Within r2SCAN+rVV10, a free-standing (111) film of 2 cation layers cut from monoclinic (P21/c) HfO2 (with 4 × (O replaced by 2 F) on each face per 49 Å² cell) (remark: not checked against measurements; it may have no barrier to the lower form; only metastable) is found to have a (d_1,2 − d_bulk)/d_bulk for cation planes numbered from the surface (mean over both sides of the slab) of 0.3 %. a free-standing (001) film of 6 cation layers cut from polar orthorhombic (Pca21) ZrO2 (polar axis c, with 2 × (O replaced by 2 F) on each face per 27 Å² cell, faces named by its polarization as cut) was studied in r2SCAN+rVV10 (remark: not checked against measurements; the film left that phase as it relaxed, and what it became depends on the search), where its expansion (+) or contraction (−) of the 1–2 cation layer spacing relative to bulk (numbering starts at the face the polarization points toward) equals 11.1 %, its expansion (+) or contraction (−) of the 2–3 cation layer spacing relative to bulk (numbering starts at the face the polarization points toward) equals -7.8 %, its expansion (+) or contraction (−) of the 3–4 cation layer spacing relative to bulk (numbering starts at the face the polarization points toward) equals 11.1 %, its expansion (+) or contraction (−) of the 4–5 cation layer spacing relative to bulk (numbering starts at the face the polarization points toward) equals -7.7 % and its expansion (+) or contraction (−) of the 5–6 cation layer spacing relative to bulk (numbering starts at the face the polarization points toward) equals 11.1 %.